Computed values

Ga$_2$In$_3$P$_4$As [R3m, rhombohedral] | PBE | lattice constant a 4.122 Å | lattice constant c 50.53 Å | density 4.575 g/cm³ | mean distance to the nearest neighbour 2.472 Å | shortest distance from As to its first shell of neighbours 2.514 Å | longest distance from As to its first shell of neighbours 2.670 Å
BaSrTi$_2$O$_6$ (BST50) [Fm$\bar{3}$m, cubic] | PBE | hole mass (harmonic mean over directions) 1.159 m_e
AlGaInP$_3$ [P3m1, trigonal], fixed InGaAlAs$_3$ cell | PBEsol | shear modulus (Hill average) 38.40 GPa | Young's modulus (Hill average) 89.69 GPa | elastic constant C11 99.66 GPa | elastic constant C12 19.61 GPa | elastic constant C13 13.80 GPa
Sn2Cd4Se3Te3 [Cm] | PBEsol | mean distance from the Cd site to its first shell of neighbours 2.919 Å